Calculated properties

formula	symmetry	case	method	n-type Seebeck coefficient S (10¹⁹ cm⁻³, 300 K, CRTA) [μV K⁻¹]	CRTA Seebeck coefficient α at nh = 10¹⁹ cm⁻³ and T = 300 K [μV K⁻¹]
Te3S	P3121, #152	temperature: 300, doping: 19	a constant relaxation time in r2SCAN with spin-orbit coupling	-315	422
AuZnPS4	I-4, #82	temperature: 300, doping: 19	a constant relaxation time in r2SCAN	-156	439